- wurtzite AlN (space group P63mc), Zr on Al's site next to interstitial H, charge +1, spin 1/2, about Cs symmetry, nucleus: Al with 4 N at 1.88 to 1.90 Å, 3.63 Å from the atom with the most spin: PBEsol on HSE06 geometries (remark: this charge is never the stable one; the sign means little, as η is near 1) quadrupole coupling eQVzz/h of ²⁷Al -1.61 MHz
- sapphire (alumina), Co interstitial, charge +2, spin 3/2, about Ci symmetry, nucleus: Al with 6 O at 1.81 to 2.08 Å, 2.84 Å from the atom with the most spin, mean of 2 alike: HSE06 quadrupole coupling eQVzz/h of ²⁷Al -2.66 MHz, field-gradient asymmetry η 0.68, net spin on the atom (in its Voronoi cell) -0.001 electrons